Simulation summary

Compound; Symmetry; Case; Functional; Remark; Result
amorphous oxide of In and Ga in the atomic ratio 3:1; -; O atom (bonded to 2 In and 1 Ga at 1.86 to 2.14 Å), defect-free, quenched sample 3; r2SCAN with semicore states; "such values missed their lab check; a learned potential made the glass"; C_Q(¹⁷O) 5.41 MHz
zinc-blende GaAs; F-43m; C on Ga's site, charge -1, no free-carrier scattering, 1e20 defects/cm³; r2SCAN + T-matrix and Boltzmann transport; "this method missed its lab check on dopants that give free carriers; the defect's scattering is probably a little low"; "lattice thermal conductivity at 300 K with a boundary scattering length of 20 nm 5.44 W m-1 K-1; lattice thermal conductivity at 300 K with a boundary scattering length of 100 nm 9.84 W m-1 K-1; lattice thermal conductivity at 300 K with a boundary scattering length of 1000 nm 15.3 W m-1 K-1"
Ir(111)-(2×2) with 0.25 ML of O in fcc sites; -; "O atom (bonded to H and C; donating an H bond to O) of intact adsorbed acetic acid, coverage 0.98 per nm²"; r2SCAN on r2SCAN+rVV10 geometries; at best metastable, as a reacted form is lower; "O Bader charge (ground state) -1.23 e; Bader charge on O in the core-hole state, including the charge of the hole -0.76 e; number of electrons gained by the adsorbate on core-hole formation from Bader analysis, which overestimates the charge transfer 0.46"
gaseous tetrafluorooxotungsten (WOF4); -; W atom (bonded to O and 4 F), isolated molecule; r2SCAN+rVV10; -; "d_W-O 1.68 Å; d_W-F 1.85 Å"